At the r2SCAN meta-GGA level, orthorhombic SnSrO3 (Pnma) shows a relative total energy (Pm-3m phase taken as zero) of -34.59 meV per atom.
According to DFT (PBE), NbSrO3 (Cmcm) (remark: doubtful: it includes the strain energy of another functional's geometry) has a relative total energy (Pm-3m phase taken as zero) of 145.9 meV per atom.
According to DFT (PBE), RbF (F-43m) has a relative total energy (Pm-3m phase taken as zero) of -26.16 meV per atom.
According to DFT (PBE), cubic TiPbO3 (starting symmetry: Pmmm) (remark: doubtful: it includes the strain energy of another functional's geometry) has a relative total energy (Pm-3m phase taken as zero) of -0.04 meV per atom.
According to DFT (PBE), GaBiO3 (R-3c) (remark: doubtful: it includes the strain energy of another functional's geometry) has a relative total energy (Pm-3m phase taken as zero) of -107.0 meV per atom.
At the SCAN level, NbNaO3 (Pm) (remark: doubtful: it includes the strain energy of another functional's geometry) shows a relative total energy (Pm-3m phase taken as zero) of -10.59 meV per atom.
At the DFT-LDA level, AlYO3 (R-3c) shows a relative total energy (Pm-3m phase taken as zero) of -100.5 meV per atom.
According to SevenNet-l3i5 (machine-learned potential), cubic ZrBaO3 (Pm-3m) (input structure in space group P4mm) has a relative total energy (Pm-3m phase taken as zero) of 0.00 meV per atom.
According to SevenNet-0 (machine-learned potential), CsPbF3 (I4/mcm) has a relative total energy (Pm-3m phase taken as zero) of -6.26 meV per atom.
According to DFT-LDA, simple cubic Sn (input structure in space group R-3m) (remark: doubtful) has a relative total energy (Pm-3m phase taken as zero) of -12.78 meV per atom.
According to r2SCAN meta-GGA, rock-salt PbSe (Fm-3m) (remark: doubtful: it includes the strain energy of another functional's geometry) has a relative total energy (Pm-3m phase taken as zero) of -262.2 meV per atom.
At the r2SCAN meta-GGA level, HfPbO3 (P4mm) (remark: doubtful: it includes the strain energy of another functional's geometry) shows a relative total energy (Pm-3m phase taken as zero) of -30.99 meV per atom.
According to SCAN, tetragonal perovskite NbKO3 has a relative total energy (Pm-3m phase taken as zero) of -5.49 meV per atom.
At the r²SCAN+D3(BJ) level, trigonal Te shows a relative total energy (Pm-3m phase taken as zero) of -58.97 meV per atom.
According to DFT (PBEsol), wurtzite GaSb (P63mc) (relaxed from Cmc2_1) has a relative total energy (Pm-3m phase taken as zero) of -220.7 meV per atom.
At the MACE-MPA-0 (machine-learned potential) level, perovskite SnBaO3 (input structure in space group P4mm) shows a relative total energy (Pm-3m phase taken as zero) of 0.00 meV per atom.